When an O atom (neighbours Ga at 1.83 Å (which has 4 O), Ga at 1.93 Å (5 O), Ga at 1.99 Å (5 O); 2.71 Å from the defect) at an O vacancy (charge +2; the missing O was bonded to 1 In and 2 Ga; nearest metals In at 2.0 Å, Ga at 2.7 Å, Ga at 3.0 Å, Ga at 3.2 Å and Ga at 3.7 Å) in amorphous InGaZnO4 of low density (4.75 g/cm³) (1 eV broadening, energy scale calibrated to ZnO's measured peak) is calculated with LAK with a full core hole on r²SCAN geometries (remark: such values missed their lab check; a learned potential made the glass; includes a lasting rearrangement of the glass), the O K-edge XANES onset energy at σ = 0.25 Mb is 532.08 eV, the E_centroid (O K-edge XAS, 528–548 eV) is 538.86 eV, the energy position of peak 1 of 4 in the O K-edge X-ray absorption near-edge structure is 534.9 eV, the E_peak (O K-edge XAS, 2nd of 4 peaks) is 537.0 eV, the E_peak (O K-edge absorption, peak 3 of 4) is 540.4 eV and the O K-edge XAS peak position (4th of 4 peaks) is 546.0 eV.
When an O atom (neighbours Ga at 1.89 Å (which has 6 O), In at 2.06 Å (5 O), In at 2.11 Å (5 O)) in amorphous In-Ga oxide (In:Ga = 1:2) (defect-free, quenched sample 3, 1 eV broadening, energy scale calibrated to ZnO's measured peak) is calculated with LAK with a full core hole on r²SCAN geometries (remark: such values missed their lab check; a learned potential made the glass), the O K-edge XANES onset energy at σ = 0.25 Mb is 531.74 eV, the E_centroid (O K-edge XAS, 528–548 eV) is 538.75 eV, the energy position of peak 1 of 3 in the O K-edge X-ray absorption near-edge structure is 533.4 eV, the E_peak (O K-edge XAS, 2nd of 3 peaks) is 537.3 eV and the E_peak (O K-edge absorption, peak 3 of 3) is 539.7 eV.
We ran r²SCAN with half a core hole on an O atom (of a hydroxyl; neighbours Ga at 1.94 Å (which has 5 O), Ga at 2.01 Å (5 O); H at 0.983 Å; 0.98 Å from the defect) at interstitial H (charge +1; as a hydroxyl; nearest metals Ga at 2.4 Å, Ga at 2.5 Å, Zn at 2.8 Å, Zn at 2.9 Å and Zn at 3.3 Å) in amorphous Ga-Zn oxide (Ga:Zn = 2:1) (1 eV broadening, energy scale calibrated to ZnO's measured peak) (remark: such values missed their lab check; a learned potential made the glass; includes a lasting rearrangement of the glass) and found that its O K-edge XANES onset energy at σ = 0.25 Mb is 534.20 eV, its E_centroid (O K-edge XAS, 528–548 eV) is 540.23 eV and its position of the only O K-edge absorption peak is 538.2 eV.